Simulation summary

W at the Σ5 (210)[001] symmetric tilt boundary in body-centred cubic Mo (substituting for Mo, 1.13 solute atoms per nm²) was studied in r²SCAN + Landauer transport (remark: this method missed its lab check on pure metals' clean boundaries; the solute hardly binds there; the solute's site lies off the boundary plane; may not be converged), where its additional specific resistance due to the solute equals 0.005 fΩ m², its RA product equals 0.951 fΩ m², its mean probability of electron backscattering at the interface equals 53.5 % and its Landauer G/A equals 0.5631 ×10¹⁵ S/m².

C at the asymmetric 35.4° grain boundary (1 -4 1)/(-11 -4 5) (Σ27) in fcc Cu (lowest arrangement found, 4.92 solute atoms per nm²) was studied in LAK + Landauer transport (remark: the same calculation in r2SCAN missed its lab check on pure metals' clean boundaries; a lower structure may exist), where its additional specific resistance due to the solute equals 0.445 fΩ m², its RA product equals 0.616 fΩ m², its mean probability of electron backscattering at the interface equals 41.0 % and its Landauer G/A equals 0.6656 ×10¹⁵ S/m².

W at the (112̄3)[11̄00] symmetric tilt grain boundary in hcp Ru (substituting for Ru, 1.21 solute atoms per nm²) was studied in LAK + Landauer transport (remark: the same calculation in r2SCAN missed its lab check on pure metals' clean boundaries; may not be converged), where its additional specific resistance due to the solute equals -0.006 fΩ m², its RA product equals 0.651 fΩ m², its mean probability of electron backscattering at the interface equals 53.2 % and its Landauer G/A equals 0.8176 ×10¹⁵ S/m².